DFT results

compound	symmetry	theory	volume [Å³/atom]
monoclinic Zn$_4$S$_3$Te	Cm	Stillinger-Weber (force field)	22.2